[LDA] cubic zirconium dioxide: lattice constant a = 5.034 Å, density = 6.417 g/cm³, mean distance to the nearest neighbour = 2.180 Å; vs experimental value: a = 5.11 Å (cubic), density 5.9 g/cm³ (cubic, stabilised with CaO)
[r2SCAN] SnGe4Si7 in Cm, No. 8: lattice constant a = 20.59 Å, lattice constant b = 3.960 Å, lattice constant c = 6.871 Å, density = 3.809 g/cm³, mean distance to the nearest neighbour = 2.390 Å, β of the conventional cell = 109.5 °
[PBEsol] Ti5W3Si6Ge2 in Pmm2, No. 25: lattice constant a = 3.043 Å, lattice constant b = 8.012 Å, lattice constant c = 9.687 Å, density = 7.767 g/cm³, mean distance to the nearest neighbour = 2.597 Å
[PBE] FeSi-type ruthenium monosilicide in P213, No. 198: lattice constant a = 4.736 Å, density = 8.077 g/cm³, mean distance to the nearest neighbour = 2.392 Å; vs experimental value: a = 4.703 Å (FeSi type), density 8.3 g/cm³ (cubic, T^4)
[PBEsol] Ti-Ta-Al compound TiTaAl6 in C2/m, No. 12, +1% biaxial strain in the (001) plane: lattice constant a = 9.460 Å, lattice constant b = 3.855 Å, lattice constant c = 7.606 Å, density = 5.133 g/cm³, mean distance to the nearest neighbour = 2.701 Å, shortest distance from Ti to its first shell of neighbours = 2.690 Å
[PBEsol] WMoTe4, sheet: lattice constant a = 3.410 Å, lattice constant b = 6.259 Å, mean distance to the nearest neighbour = 2.720 Å, height between the outermost atoms = 4.133 Å
[PBEsol] FeGaO3 (gallium ferrite) in R32, No. 155: lattice constant a = 4.998 Å, lattice constant c = 13.55 Å, density = 5.899 g/cm³, mean distance to the nearest neighbour = 1.915 Å; vs experimental value: FeGaO3 (Pna21): density 5330 kg/m³
[PBE] NbTa2CN2 in Imm2, No. 44, +1% biaxial strain in the (001) plane: lattice constant a = 5.930 Å, lattice constant b = 9.324 Å, lattice constant c = 5.186 Å, density = 11.46 g/cm³, mean distance to the nearest neighbour = 2.104 Å, shortest distance from C to its first shell of neighbours = 2.083 Å
[PBE] Nb4BPTe2 in P-3m1, No. 164: lattice constant a = 3.608 Å, lattice constant c = 12.86 Å, density = 7.660 g/cm³, mean distance to the nearest neighbour = 2.514 Å, shortest distance from P to its first shell of neighbours = 2.425 Å, longest distance from P to its first shell of neighbours = 2.425 Å
[r2SCAN] strontium hafnium zirconium oxide Sr3HfZr2O9 in P4/mmm, No. 123, -1% uniaxial strain along [001]: lattice constant a = 4.143 Å, lattice constant c = 12.29 Å, density = 6.047 g/cm³, mean distance to the nearest neighbour = 2.227 Å, shortest distance from Hf to its first shell of neighbours = 2.027 Å, longest distance from Hf to its first shell of neighbours = 2.071 Å
[PBE] ordered Si0.5Ge0.5 in Cm, No. 8: lattice constant a = 13.13 Å, lattice constant b = 3.961 Å, lattice constant c = 9.695 Å, density = 3.810 g/cm³, mean distance to the nearest neighbour = 2.400 Å, β of the conventional cell = 119.5 °
[PBEsol] V3Mn3Sn2 in P-6m2, -0.8% biaxial strain in the (0001) plane: lattice constant a = 5.452 Å, lattice constant c = 4.338 Å, density = 8.255 g/cm³, mean distance to the nearest neighbour = 2.527 Å, shortest distance from V to its first shell of neighbours = 2.434 Å, longest distance from V to its first shell of neighbours = 3.017 Å
[PBE] PbBaSO6 in F-43m, No. 216: lattice constant a = 8.290 Å, density = 5.510 g/cm³, mean distance to the nearest neighbour = 1.896 Å
[PBEsol] LiLaCdP2 in Pmmm, at 2.5 GPa: lattice constant a = 3.939 Å, lattice constant b = 4.047 Å, lattice constant c = 5.814 Å, density = 5.738 g/cm³, mean distance to the nearest neighbour = 2.599 Å, shortest distance from Cd to its first shell of neighbours = 2.674 Å
[r2SCAN] magnesium cadmium selenide MgCd2Se3 in P21, No. 4, +0.5% uniaxial strain along [010]: lattice constant a = 4.293 Å, lattice constant b = 6.987 Å, lattice constant c = 11.41 Å, density = 4.802 g/cm³, mean distance to the nearest neighbour = 2.603 Å, shortest distance from Cd to its first shell of neighbours = 2.653 Å
[PBE+D3(BJ)] Mo4S5Se3 in Pm, +1.6% biaxial strain in the (001) plane: lattice constant a = 5.617 Å, lattice constant b = 3.248 Å, lattice constant c = 12.29 Å, density = 5.786 g/cm³, mean distance to the nearest neighbour = 2.438 Å, shortest distance from Se to its first shell of neighbours = 2.529 Å